| Compound | Space group | Theory | Result |
|---|---|---|---|
| BaAg2Ga3 | Cmcm, no. 63 | DFT (r2SCAN) | ratio of absorption cross-section to particle volume for a small sphere suspended in water at wavelengths of 400 to 700 nm 14 μm²/μm³; ratio of absorption cross-section to particle volume for a small sphere suspended in water at wavelengths of 700 to 1350 nm 3.5 μm²/μm³ |
| Ba4AuSb2 | R-3m, no. 166 | r²SCAN+rVV10 | shear modulus of elasticity 12.8 GPa; Young's modulus 33.8 GPa; Poisson's coefficient ν 0.32; volumetric mass density 5.93 g/cm^3; bulk modulus under hydrostatic loading 31.0 GPa; A^U 0.13 |
| AlAsSe4 | C2/c, no. 15 | r²SCAN with spin–orbit coupling | SOC-induced valence-band spin splitting 0.00 meV; k-linear spin-splitting coefficient of the valence band 0.00 eV Å; spin splitting of the conduction band 0.00 meV; coefficient α of the linear-in-k spin splitting in the conduction band 0.00 eV Å |
| La6AmO12 | R-3, no. 148 | DFT (r2SCAN) | largest local spin moment inside an integration sphere 3.34 μ_B |